First-principles data

CaNi3Sb2(100) (No. 12), film thickness 21.3 Å by LDA => D(E) averaged from about 0.2 eV below to about 0.2 eV above EF 0.723 states/eV per atom
Zr2TiTe6 (C2/m) by r²SCAN+rVV10 => D(E) averaged from about 0.2 eV below to about 0.2 eV above EF 0.288 states/eV per atom
Pd3In2Sb, (110) slab, ca. 12 Å thick, in the ordered crystal's own setting by optB88-vdW => D(E) averaged from about 0.2 eV below to about 0.2 eV above EF 0.476 states/eV per atom
RhPt2Ga2 (No. 164) by r2SCAN => D(E) averaged from about 0.2 eV below to about 0.2 eV above EF 0.211 states/eV per atom
MgInSnBi (P4mm), (110) surface, 12.2 Å film by HSE06 => D(E) averaged from about 0.2 eV below to about 0.2 eV above EF 0.396 states/eV per atom
ZrSnSe4 (No. 10) by vdW-DF-cx => D(E) averaged from about 0.2 eV below to about 0.2 eV above EF 0.263 states/eV per atom
NiAl6 (R-3), (0001) surface, 11.2 Å film by r2SCAN (remark: doubtful) => D(E) averaged from about 0.2 eV below to about 0.2 eV above EF 0.372 states/eV per atom
ZrAuIn (No. 186) by HISS => D(E) averaged from about 0.2 eV below to about 0.2 eV above EF 0.208 states/eV per atom